At the PET-MAD-S 1.6+D3(BJ) (machine-learned potential) level, SnMg2S4 (space group I-42m) shows an elastic constant C44 of 26.50 GPa, a Poisson's ratio (Hill average) of 0.307, a longitudinal speed of sound in a polycrystal of 4.268 km/s, a transverse speed of sound in a polycrystal of 2.251 km/s and an elastic Debye temperature of 257.2 K.

According to CAM-B3LYP, Be3Cd5Se6Te2 (space group R3m) has a calculated band gap of 3.3 eV.

According to PBEsol, VCr2CoRh4 (space group I4/mmm) (at 6 GPa) (remark: doubtful) has a lattice constant a of 5.239 Å, a lattice constant c of 7.148 Å, a density of 10.59 g/cm³, a mean distance to the nearest neighbour of 2.574 Å, a shortest distance from Rh to its first shell of neighbours of 2.574 Å and a longest distance from Rh to its first shell of neighbours of 2.620 Å.

According to BEEF-vdW, PdV2Si2 (space group P4/mbm) has an energy of formation of -0.4 eV/atom.

At the r2SCAN level, NbHf2VO8 (space group Cmm2) shows a net moment of 0.2 μB/atom.

According to r2SCAN, V2CoBaAgNaO8 (space group P3m1) has a net moment of 0.2 μB/atom.

According to vdW-DF, Ni3Pd3Fe2 (space group Pmmm) (biaxially strained by -3% in the (001) plane, cell otherwise fixed) has a net moment of 1.1 μB/atom.

At the HSE12 level, Mo5AlTi (space group Fmm2) (6 GPa) shows a density of states within about 0.2 eV of the Fermi level of 0.459 states/eV per atom.